{"formula": "Y4CuGa3", "sg": "P4/mmm", "xc": "r2SCAN", "interband ε2 (3 eV)": 15, "interband ε2 (5 eV)": 6.3}
{"formula": "MgRh5Ga4", "sg": "P4/mmm", "xc": "r2SCAN", "absorption of a small sphere in water (400 to 700 nm) [μm²/μm³]": 15, "absorption of a small sphere in water (700 to 1350 nm) [μm²/μm³]": 6.2}
{"formula": "zinc diarsenide", "sg": "P43212", "xc": "r2SCAN", "calculated least direct gap slope with log volume [eV]": -3.00, "hydrostatic bulk modulus [GPa]": 61.5, "lab value": "ZnAs2 (P21/c): bulk modulus = 56 GPa"}
{"formula": "Cr2Te2ICl", "sg": "Pmm2", "xc": "r2SCAN+rVV10", "mean Bader charge (Cr) [e]": 1.14, "mean Bader charge (Te) [e]": -0.58, "mean Bader charge (I) [e]": -0.44, "mean Bader charge (Cl) [e]": -0.67}
{"formula": "MgIn2Se2S2", "sg": "R-3m", "xc": "r2SCAN+rVV10", "mean Bader basin volume (Mg) [Å³]": 6.0, "mean Bader basin volume (In) [Å³]": 20.0, "mean Bader basin volume (Se) [Å³]": 34.4, "mean Bader basin volume (S) [Å³]": 32.0}
{"formula": "Sc2ZrGaO", "sg": "P4/mmm", "xc": "r2SCAN", "interband ε2 (3 eV)": 12, "interband ε2 (5 eV)": 6.6}
{"formula": "SrIrIn6", "sg": "P4/mmm", "xc": "r2SCAN", "reflectance (450 nm) [%]": 61, "reflectance (550 nm) [%]": 56, "reflectance (633 nm) [%]": 54, "reflectance (650 nm) [%]": 53}
{"formula": "Co3(PO4)4", "sg": "P21/c", "xc": "r2SCAN+U", "mean electron mass [m_e]": 13.00}